Computed values

When Li6SiSb (P4/mmm) is calculated with DFT-r2SCAN, the magnetic moment is 0.00 Bohr magnetons per atom. When SnLa3 (Pm-3m) is calculated with r²SCAN+rVV10, the magnetic moment is 0.00 Bohr magnetons per atom. When AuI2Cl (P-421m) is calculated with DFT (LDA), the magnetic moment is 0.00 Bohr magnetons per atom. We ran optB86b-vdW on NbBO4 (I41/amd) and found that its magnetic moment is 0.00 Bohr magnetons per atom. We ran r²SCAN+rVV10 on WSe2 (C2/m) and found that its magnetic moment is 0.00 Bohr magnetons per atom. We ran DFT-PBE on NiZrGeSi2 (Cmmm) and found that its magnetic moment is 0.00 Bohr magnetons per atom. When MgLi2S2 (P-3m1) is calculated with DFT-r2SCAN, the magnetic moment is 0.00 Bohr magnetons per atom. We ran r²SCAN+rVV10 on Be4PdMg (F-43m) and found that its magnetic moment is 0.00 Bohr magnetons per atom. When B2AsP (R3m) is calculated with DFT-r2SCAN, the magnetic moment is 0.00 Bohr magnetons per atom. We ran DFT-r2SCAN on Ag3BO3 (R32) and found that its magnetic moment is 0.00 Bohr magnetons per atom. We ran DFT-r2SCAN on AuCu4LaP2 (P4/mmm) and found that its magnetic moment is 0.00 Bohr magnetons per atom. When AlIr2Li5Si2 (R3m) is calculated with DFT-r2SCAN, the magnetic moment is 0.00 Bohr magnetons per atom. When BiTlTe2 (R-3m) is calculated with r²SCAN+rVV10, the magnetic moment is 0.00 Bohr magnetons per atom. When Ga2Te11(NH2)2 (P1) is calculated with HSE06+D3, the magnetic moment is 0.00 Bohr magnetons per atom. We ran DFT-r2SCAN on La3CaSb4 (Pm-3m) and found that its magnetic moment is 0.00 Bohr magnetons per atom. When tetragonal KBH4 is calculated with r²SCAN+rVV10, the magnetic moment is 0.00 Bohr magnetons per atom.